Ge (space group No. 194), substitutional S on the Ge site at the I3 (T2) (0001) stacking fault, 0 charge state, referenced to the corresponding site in the bulk | HSE06 on r²SCAN geometries (VASP) (remark: not checked against measurements; a lower structure may be missing) | segregation energy in a hexagonally stacked layer 1.2 Å from the fault centre: -0.110 eV | E_site at d = 2.1 Å from the fault center (cubic layer): 0.038 eV